{"compound": "FeMoF6", "space_group": "No. 148", "method": "r2SCAN", "magnetic hardness parameter κ (self-consistent r2SCAN)": 0.00, "self-consistent r2SCAN energy-product limit [kJ/m³]": 0, "r2SCAN saturation magnetization μ_0M_s [T]": 0.22}